{"compound": "gas-phase dissociation Y(NMe2)2(OH)⁻ → Y(NMe2)2⁻ + OH", "method": "ωB97M-V//ωB97X-D3(BJ)", "remark": "not checked against measurements", "dissociation energy at 0 K [eV]": 4.97}
{"compound": "gas-phase dissociation SbMe2(OiPr)⁺ → SbMe(OiPr) + CH3⁺", "method": "ωB97M-V//ωB97X-D3(BJ)", "remark": "not checked against measurements", "dissociation energy at 0 K [eV]": 4.25}
{"compound": "the gas-phase dissociation CoH(cod)⁻ → Co(cod) + H⁻", "system": "cod: 1,5-cyclooctadiene", "method": "ωB97M-V//ωB97X-D3(BJ)", "remark": "not checked against measurements; spin-contaminated", "dissociation energy at 0 K [eV]": 2.49}
{"compound": "gas-phase dissociation CrCp(OH)⁺ → Cr(OH)⁺ + Cp", "method": "ωB97M-V//ωB97X-D3(BJ)", "remark": "not checked against measurements", "dissociation energy at 0 K [eV]": 4.24}
{"compound": "gas-phase dissociation Hf(vinyl)(NMe2)3⁻ → Hf(NMe2)3 + C2H3⁻", "method": "ωB97M-V//ωB97X-D3(BJ)", "remark": "not checked against measurements; the ion is at best metastable", "dissociation energy at 0 K [eV]": 2.87}
{"compound": "gas-phase dissociation LaPhCl2⁻ (rearranged) → LaPhCl + Cl⁻", "method": "ωB97M-V//ωB97X-D3(BJ)", "remark": "not checked against measurements", "dissociation energy at 0 K [eV]": 2.90}
{"compound": "gas-phase dissociation TiCl3(hfac)⁻ → TiCl3 + hfac⁻", "system": "hfac: hexafluoroacetylacetonato", "method": "ωB97M-V//ωB97X-D3(BJ)", "remark": "not checked against measurements; far from the other functionals", "dissociation energy at 0 K [eV]": 2.78}
{"compound": "gas-phase dissociation SeMe(tBu)⁻ (in loosely held pieces) → SeMe⁻ + tBu", "method": "ωB97M-V//ωB97X-D3(BJ)", "remark": "not checked against measurements; the ion is at best metastable", "dissociation energy at 0 K [eV]": 0.28}
{"compound": "gas-phase dissociation ScCl3(py)⁻ → ScCl2(py)⁻ + Cl", "system": "py: pyridine", "method": "ωB97M-V//ωB97X-D3(BJ)", "remark": "not checked against measurements; a ground state's spin is unsure", "dissociation energy at 0 K [eV]": 5.43}
{"compound": "gas-phase dissociation Nb(SiMe3)Cl4⁺ (rearranged) → NbCl4 + SiMe3⁺", "method": "ωB97M-V//ωB97X-D3(BJ)", "remark": "not checked against measurements", "dissociation energy at 0 K [eV]": 1.06}